{"formula": "reaction Ru(EtCp)(dmpd)* → Ru(CH3C(CH)CHC(CH2)CH3)(EtCp)* + H* on Ru(0001) precovered with 0.6 dmpd per nm²", "case": "1.59 nm² cell, dmpd: 2,4-dimethylpentadienyl", "xc": "optB88-vdW//rev-vdW-DF2", "remark": "the same calculation in rev-vdW-DF2 missed its lab check on clean surfaces' barriers", "activation barrier from the adsorbed reactant [eV]": 0.67}
{"formula": "reaction MoCp2* → Mo(cyclo[CCHCHCHCH])(Cp)* + H* on Mo(110)", "xc": "RPBE//rev-vdW-DF2", "activation barrier from the adsorbed reactant [eV]": 0.87}